First-principles data

## SrGe2VO7 (C2)
r²SCAN+U shifted to the HSE06 gap results
refractive index at long wavelengths: 1.93
electronic permittivity: 3.71
refractive index at 589 nm: 1.98
birefringence at long wavelengths: 0.102
birefringence at 589 nm: 0.122
Abbe number: 23

## radium nickel fluoride Ra2NiF6 (I4/mmm)
r²SCAN+U shifted to the HSE06 gap results
refractive index at long wavelengths: 1.61
electronic permittivity: 2.58
refractive index at 589 nm: 1.62
birefringence at long wavelengths: 0.004
birefringence at 589 nm: 0.005
Abbe number: 81

## Sc2SiSe (P4/mmm)
DFT-r2SCAN results
volume: 20.4 Å³ per atom

## cesium palladium hydride CsPdH (Cmcm)
r²SCAN+rVV10 shifted to the HSE06 gap results
calculated onset above band gap: 0.03 eV
onset of direct absorption at 10 per μm: 2.55 eV
direct absorption at 589 nm: 0.00 per μm
efficiency of an ideal solar cell 0.5 μm thick by direct absorption: 17.8 %

## intermetallic Y4Rh7Bi6 (Im-3m)
DFT-r2SCAN results
absorption of a small sphere in water (400 to 700 nm): 16 μm²/μm³
absorption of a small sphere in water (700 to 1350 nm): 5.3 μm²/μm³

## C5H5BrCuIN2 (P21/c)
r²SCAN+rVV10 results
nearest neighbours (Cu–I): 2.60 Å

## strontium copper platinum oxide Sr2CuPtO6 (P21/c)
r²SCAN+U results
volume: 12.3 Å³ per atom

## palladium tin antimonide Pd2SnSb (Pbcm)
DFT-r2SCAN results
energy of formation: -0.47 eV per atom

## Ca6ON2F3 (C2/m)
DFT-r2SCAN results
quadrupole coupling size (N): 0.360 MHz
highest NQR line (N): 0.346 MHz

## calcium platinum tin oxide Ca2PtSnO6 (P21/c)
DFT-r2SCAN results
bulk modulus: 175 GPa

## cesium bismuth protactinium oxide Cs3BiPa2O9 (P-3m1)
DFT-r2SCAN results
volume: 16.8 Å³ per atom

## scandium cobalt carbide Sc2Co17C2 (C2/m)
DFT-r2SCAN results
energy of formation: -0.02 eV per atom

## radium iron iodide RaFe2I8 (P-1)
r²SCAN+U+rVV10 results
calculated least direct gap: 1.52 eV
calculated band gap with spin-orbit coupling: 1.36 eV

## intermetallic Mn3Pt12Sn (P4/mmm)
DFT-r2SCAN results
sizes of spin moments (with spin-orbit coupling, Mn): 4.08 μB
net spin moment (with spin-orbit coupling): 13.88 μB per formula unit

## Y8Ge3PSe3 (R-3m)
r²SCAN+rVV10 results
electrons outside the atoms per formula unit: 0.12

## ZnGa5Al6 (C2/m)
DFT-r2SCAN results
plasma frequency: 10.49 eV
rms Fermi velocity: 14.1 ×10⁵ m/s
resistivity times mean free path: 6.67 ×10⁻¹⁶ Ω m²
lowest plasma frequency: 10.38 eV
highest plasma frequency: 10.70 eV
resistivity times mean free path along best axis: 6.40 ×10⁻¹⁶ Ω m²